First-principles data

We ran r2SCAN on a magnesium–tin defect pair (Mg_Zn–Sn_Zn) in B4 ZnO (defect charge of +2) (remark: such values missed their lab check, which had only other elements) and found that its mean initial-state Zn 2p binding energy shift of 4 atoms at 2.9 Å from the defect centre, relative to the pristine crystal is 1.04 eV, its Zn 2p EB(defective) − EB(pristine) in the initial-state picture for an atom 3.6 Å from the defect centre is 0.63 eV, its Zn 2p EB(defective) − EB(pristine) in the initial-state picture for an atom 3.9 Å from the defect centre is 0.79 eV, its mean initial-state Zn 2p binding energy shift of 2 atoms at 4.3 Å from the defect centre, relative to the pristine crystal is 0.56 eV and its mean initial-state Zn 2p binding energy shift of 2 atoms at 4.6 Å from the defect centre, relative to the pristine crystal is 0.54 eV.
We ran r2SCAN on a magnesium–zinc defect pair (Mg_Zn–Zn_Ga) in InGaZnO4 [P2/m, no. 10] (row-ordered Ga/Zn, charge state -1) (remark: such values missed their lab check, which had only other elements) and found that its Zn 2p EB(defective) − EB(pristine) in the initial-state picture for an atom 1.6 Å from the defect centre is -0.53 eV, its gallium 2p initial-state core-level shift (CLS) in binding energy with respect to the pristine crystal, for the one atom with the lower value among 2 inequivalent types 2.8 Å from the center of the defect is -0.61 eV, its initial-state Ga 2p core-level shift (CLS, binding-energy scale) from pristine bulk for one atom in the shell 2.8 Å from the defect center, higher in value of the shell's 2 site classes is -0.40 eV, its zinc 2p initial-state core-level shift (CLS) in binding energy with respect to the pristine crystal, for the one atom with the lower value among 2 inequivalent types 2.8 Å from the center of the defect is -0.54 eV, its initial-state Zn 2p core-level shift (CLS, binding-energy scale) from pristine bulk for one atom in the shell 2.8 Å from the defect center, higher in value of the shell's 2 site classes is -0.36 eV and its Zn 2p EB(defective) − EB(pristine) in the initial-state picture for an atom 3.7 Å from the defect centre is -0.38 eV.